DFT results

RPBE//rev-vdW-DF2 predicts that CH3OH* → CH2OH* + H* on Mo(321) precovered with 6.3 Br/nm² (supercell area of 1.11 nm²) (remark: the layer rearranges into a higher form than its reference, and a lower one may exist; any barrier to entering the layer is left out) has an Ea,app (from the gas-phase reactant) of 1.19 eV. r²SCAN+rVV10//rev-vdW-DF2 gives the reaction NiCp(NO)* → Ni(NO)* + (Cp)* on Ni-terminated δ-Ni2Si(100) (axes b < a < c) precovered with 3.8 Cl per nm² (supercell area of 1.05 nm²) (remark: the same calculation in rev-vdW-DF2 missed its lab check on clean surfaces' barriers; the barrier may be too high, as the path starts above the reactants' lowest state; the layer rearranges into a higher form than its reference, and a lower one may exist) an Ea,app (from the gas-phase reactant) of -1.63 eV and a transition-state energy relative to that on the clean surface, both referenced to the gas phase of 0.45 eV. RPBE//rev-vdW-DF2 gives the decomposition Si(CH3)3(N(C(CH3)(NCH3))(CH3))(a) → Me-amd(a) + Si(CH3)3(a) on Ni (111) (Me-amd: N,N'-dimethylacetamidinate) an Ea,app (from the gas-phase reactant) of 2.12 eV. RPBE//rev-vdW-DF2 gives the elementary step Al(N(CH3)2)3(ads) → Al(N(CH3)2)2(ads) + N(CH3)2(ads) on I-precovered Al3Sc(111) (mixed Al–Sc termination, 5.4 I nm⁻²) (supercell area of 2.03 nm²) (remark: any barrier to entering the layer is left out) an Ea,app (from the gas-phase reactant) of 1.94 eV. rev-vdW-DF2 predicts that the reaction Rh(CH2CHCH2)(CO)2* → Rh(CH2CHCH)(CO)2* + H* on Si-terminated MnP-type RhSi(011) (axes b < a < c) precovered with 3.8 CH2CHCH2 per nm² (1.58 nm² cell) (remark: this method missed its lab check on clean surfaces' barriers; the layer has a lower arrangement that the search missed; the barrier may be far too high, as the path may not begin at the reactant's lowest pose; the barrier may be too low, as DFT didn't follow the whole path; any barrier to entering the layer is left out) has an Ea,app (from the gas-phase reactant) of -0.42 eV. r²SCAN+rVV10//rev-vdW-DF2 predicts that the reaction Rh(CH2CHCHCH2)(Cp)* → Rh(Cp)* + CH2CHCHCH2* on Rh(111) precovered with 5.7 NH per nm² (1.57 nm² cell) (remark: the same calculation in rev-vdW-DF2 missed its lab check on clean surfaces' barriers; the barrier may be too high, as the path starts above the reactants' lowest state; the saddle has no imaginary mode on a rigid slab; DFT didn't follow the whole path; the slab's lower magnetic state isn't used) has an Ea,app (from the gas-phase reactant) of -0.47 eV. rev-vdW-DF2 gives scission of surface-bound Ir(CH2CHCH2)3 into surface-bound Ir(CH2CHCH2)2 and CH2CHCH2 on Ir(111) predosed with O to 5.0 atoms/nm² (supercell area of 1.61 nm²) (remark: this method missed its lab check on clean surfaces' barriers; any barrier to entering the layer is left out; DFT didn't follow the whole path) an Ea,app (from the gas-phase reactant) of -1.15 eV. optB88-vdW//rev-vdW-DF2 gives the reaction Mo((CH3)3CN)2(N(CH3)2)2* → Mo((CH3)3CN)2(CH3NCH2)(N(CH3)2)* + H* on Si-terminated tetragonal MoSi2(112) precovered with 1.8 (CH3)3CN per nm² (supercell area of 1.65 nm²) (remark: the same calculation in rev-vdW-DF2 missed its lab check on clean surfaces' barriers; the barrier may be far too high, as the path may not begin at the reactant's lowest pose; the surface itself rearranges; only an estimate, as no saddle converged) an Ea,app (from the gas-phase reactant) of -0.95 eV and a transition-state energy relative to that on the clean surface, both referenced to the gas phase of 0.91 eV. rev-vdW-DF2 predicts that the reaction Zn(C2H5)2* → Zn(C2H5)* + C2H5* on Ru(0001) precovered with 3.1 Me-amd per nm² (1.59 nm² cell, Me-amd: N,N'-dimethylacetamidinate) (remark: this method missed its lab check on clean surfaces' barriers; any barrier to entering the layer is left out) has an Ea,app (from the gas-phase reactant) of -0.65 eV. rev-vdW-DF2 gives the surface step CpAlH2(a) → CpAlH(a) + H(a) on a RuAl(110) slab terminated by both Al and Ru (remark: this method missed its lab check; the top lies below the separated reactants or products) an Ea,app (from the gas-phase reactant) of -4.29 eV. RPBE//rev-vdW-DF2 gives SiHCl3(ads) → SiHCl2(ads) + Cl(ads) on NbSi2(10-12) (Si termination, Nb precoverage 16.9 nm⁻²) (supercell area of 1.53 nm²) (remark: the surface itself rearranges; counts from the reactant's rearranged layer; the layer is metastable; the path may rise further; only an estimate, as no saddle converged; a reactant or product has no intact minimum) an Ea,app (from the gas-phase reactant) of 0.19 eV. r²SCAN+rVV10//rev-vdW-DF2 predicts that the surface reaction WO2Cl2_ad → WO2Cl_ad + Cl_ad on Si-terminated WSi2(112) (tetragonal phase) in the presence of 12.1 coadsorbed O per nm² (supercell area of 1.24 nm²) (remark: the same calculation in rev-vdW-DF2 missed its lab check on clean surfaces' barriers; the saddle has no imaginary mode on a rigid slab; the surface itself rearranges; the layer rearranges into a higher form than its reference, and a lower one may exist; may include a further rebuilding of the surface) has an Ea,app (from the gas-phase reactant) of -0.66 eV and a transition-state energy relative to that on the clean surface, both referenced to the gas phase of 1.88 eV. RPBE//rev-vdW-DF2 gives IrF6* dissociation to IrF5* and F* on the Al/Ir-terminated IrAl(110) surface at a preadsorbed Al coverage of 3.9 nm⁻² (supercell area of 1.02 nm²) (remark: only an estimate, as no saddle converged; the top lies below the separated reactants or products) an Ea,app (from the gas-phase reactant) of -6.86 eV. rev-vdW-DF2 predicts that the reaction AlH2(dmap)* → AlH2* + dmap* on Al/Cu-terminated θ-CuAl2(101) (dmap: 1-dimethylamino-2-propoxide) (remark: this method missed its lab check; the barrier may be far too high, as the path may not begin at the reactant's lowest pose; DFT didn't follow the whole path) has an Ea,app (from the gas-phase reactant) of -0.76 eV. rev-vdW-DF2 predicts that the reaction SiH2Cl2* → SiHCl2* + H* on Co/Si-terminated CoSi(100) precovered with 2.6 acac per nm² (1.56 nm² cell, acac: acetylacetonate) (remark: this method missed its lab check on clean surfaces' barriers; any barrier to entering the layer is left out) has an Ea,app (from the gas-phase reactant) of -0.26 eV. RPBE//rev-vdW-DF2 predicts that the reaction Ni(PF3)4* → Ni(PF3)3* + PF3* on the Al/Ni termination of NiAl(110) precovered by CH3 at 7.3 per nm² (supercell area of 1.64 nm²) has an Ea,app (from the gas-phase reactant) of 1.72 eV and a transition-state energy relative to that on the clean surface, both referenced to the gas phase of 0.06 eV. RPBE//rev-vdW-DF2 gives the reaction MoO2Cl2* → MoO2Cl* + Cl* on Si-terminated Mo3Si(110) precovered with 3.7 N(CH3)2 per nm² (1.35 nm² cell) (remark: the layer rearranges into a higher form than its reference, and a lower one may exist; the search may have missed a lower arrangement of the layer) an Ea,app (from the gas-phase reactant) of 1.13 eV and a transition-state energy relative to that on the clean surface, both referenced to the gas phase of 2.11 eV. RPBE//rev-vdW-DF2 predicts that the reaction Al(C2H5)3* → Al(C2H5)2* + C2H5* on Al-terminated γ-TiAl(110) precovered with 6.6 I per nm² (supercell area of 1.37 nm²) (remark: the surface itself rearranges; may include a further rebuilding of the surface; only an estimate, as no saddle converged) has an Ea,app (from the gas-phase reactant) of 2.47 eV. optB88-vdW//rev-vdW-DF2 gives the reaction SiH3Cl* → SiH2Cl* + H* on Si-terminated C54-TiSi2(111) precovered with 10.3 CH3 per nm² (1.36 nm² cell) (remark: the same calculation in rev-vdW-DF2 missed its lab check on clean surfaces' barriers; the layer has a lower arrangement that the search missed; the surface itself rearranges; counts from the reactant's rearranged layer; the top may be too high, as its layer is in a higher form than the reactant's; may include a further rebuilding of the surface; the barrier may be too low, as DFT didn't follow the whole path) an Ea,app (from the gas-phase reactant) of 1.79 eV.